Computed values

When CdIn2SnAs4 [I-42m] is calculated with PET-OMat-S (machine-learned potential), the VRH shear modulus G is 22.73 GPa, the VRH Young's modulus is 58.55 GPa, the elastic constant C11 is 65.34 GPa, the elastic constant C12 is 36.14 GPa, the elastic constant C13 is 36.53 GPa and the elastic constant C33 is 65.12 GPa.

When Sr2Ag2ZrS5 [C2/m] is calculated with DFT-PBEsol, the theoretical ε(lowest unoccupied) − ε(highest occupied) is 0.172 eV.

We ran DFT-r2SCAN on substitutional platinum on the cadmium site in CdIn2O4 [I4_1/amd] (1 in 4) (remark: doubtful: the run may have ended in a false, metastable or unconverged electronic or spin state) and found that its substitution energy E_sub is 4.82 eV.

We ran DFT-r2SCAN on a (11-20) slab of MgYPt2Si2 [P-3m1] (6.3 Å film) and found that its surface energy is 1.55 J m-2.